Computed values

Calculations on the band of the symmetric Hf-Cl stretch of Cl bonded to Hf (mixed with the skeletal bend at Hf bonded to three Cl and three O; one mode per cell) at the reacting site after the step Ta-O-H* + HfCl4 → Ta-O-HfCl3* + HCl (earlier: TaCl5 binds at O-H and loses Cl as HCl, then H2O replaces the grafted group's Cl with OH, releasing HCl (four times)) on α-cristobalite SiO2(101) surface with 4.9 single silanol groups per nm² (1.6 nm² surface cell) with r2SCAN+rVV10 (remark: the product may have lower forms) yield an average bond length for the stretching mode of 2.390 Å and a k∥ (Cartesian, interatomic, along the bond) of 9.8 eV/Å².